First-principles data

Task: estimate the r²SCAN result for interstitial fluorine in amorphous indium gallium zinc oxide (In:Ga:Zn = 5:1:6) (charge -1, as a fluoride ion, with F bonded to Ga at 1.89 Å, Zn at 2.04 Å, In at 2.51 Å) (remark: a learned potential made the glass).
Answer: highest harmonic LVM wavenumber of the defect in a rigid host 514 cm^-1 and net atomic charge of that F from Bader analysis -0.80 e